According to HSEsol, the (11-20) surface of ordered ZnS0.5Se0.5 [R3m] (7.8 Å thick film) has a calculated band gap of 3.3 eV.
At the DFT-LDA level, BeCdO2 [Pmn2_1] shows a calculated band gap of 1.0 eV.
At the GGA-PBEsol level, Hg2Al3InSe8 [C2] shows a calculated band gap of 1.2 eV.
At the PBE0@PBE level, In5AlP6 [Pmm2] shows a calculated band gap of 2.3 eV.